formula  symmetry  functional  volume [Å³ per atom]
Y₂O₂S  P6₃/mmc  r²SCAN  16.5